W substituting for Ni at the Σ5 (310)[001] symmetric tilt grain boundary in fluorite NiSi2 (one solute atom per 0.92 nm²) was studied in r²SCAN (remark: not checked against measurements; may depend strongly on the coverage; the fracture surfaces are metastable; the cut leaves faces that lie above the crystal's plain ones), where its Rice-Wang change in cleavage work per impurity atom (negative when embrittling), impurity left in place on cleavage equals 0.62 eV, its solute-induced change in work of separation, without solute migration to a more stable surface site equals 0.11 J/m2 and its surface segregation energy from a substitutional site in bulk NiSi₂, solute left at its as-cleaved site (negative if bound) equals -0.20 eV.
Within RPBE on r2SCAN geometries, manganese diffusion via vacancies in RhSi (Pnma) (on Rh's site, paired with a vacancy of Rh, axes b < a < c, rich limits set by the pure elements or spontaneous vacancies, ignoring other compounds) (remark: the same calculation in r2SCAN missed its lab check; an upper bound; diffusion in real samples may be far faster) is found to have a Rh-rich activation energy for diffusion via equilibrium vacancies of 5.17 eV and a Si-rich activation energy for diffusion via equilibrium vacancies of 3.59 eV.